First-principles data

crystal & symmetry & system & theory & remark & result \\
\hline
Cl1 O2 U1 & Cmcm, orthorhombic & - & r²SCAN+rVV10 & - & magnetic moment per atom 0.00 Bohr magnetons per atom \\
Be2GeSiAs4 & I-4 & Si on Be's site, site 2a at 0 0 0 & HSE06 & further charges may be stable & trap level Et − Ev (+/2+) 1.13 eV; trap depth Ec − Et (+/2+) 0.13 eV; trap level Et − Ev (0/+) 1.22 eV; donor ionization energy (0/+) 0.03 eV \\
Ta2RuPtSn2 & I-42d & C on Sn's site & DD-RSH-CAM & - & trap level Et − Ev (0/+) 0.37 eV; donor ionization energy (0/+) 0.90 eV; acceptor ionization energy (−/0) 1.00 eV; trap depth Ec − Et (−/0) 0.27 eV \\
cadmium gallium tin arsenide CdGa2SnAs4 & I-42m, tetragonal & cadmium interstitial migration, ion charge: 2, path: the easiest & r²SCAN+rVV10 on a learned potential's paths & - & diffusion barrier 0.44 eV \\